Simulation summary

We ran transition-state theory on r2SCAN+rVV10 on the reaction [C4H4N]* + Mo(CO)6 → [C4H4N]Mo(CO)5* + CO at a full inhibitor layer of pyrrole (bound by pyrrole → C4H4N* + ½ H2; 3.9 per nm²), less one molecule per cell, on bare TiN(100) surface (1.78 nm² supercell, gas pressure 10 Pa) (remark: not checked against measurements; from a constrained structure, not a true saddle; with estimated vibrations) and found that its log10 of the pre-exponential factor for the reaction from the adsorbed state in s⁻¹ at 250 °C is 13.1. We ran rev-vdW-DF2//r2SCAN+rVV10 on the reaction O-[C5H10F3Si]* + MoCl5 → O-MoCl4* + [C5H10F3Si]Cl at a full inhibitor layer of (dimethylamino)dimethyl(3,3,3-trifluoropropyl)silane (bound by SiMe2(C2H4CF3)(NMe2) + H* → SiC5H10F3* + C2H7N; 1.8 per nm²) on amorphous Al$_{2}$O$_{3}$ with 7.2 OH/nm² (1.11 nm² supercell) (remark: not checked against measurements; a higher saddle may lie on the way; an unconfirmed saddle; one patch of a glass that a learned potential made; other bonds change too; the slab has a lower form) and found that its TS energy relative to separated reactants is 0.51 eV and its barrier height measured from the adsorbed state is 1.05 eV.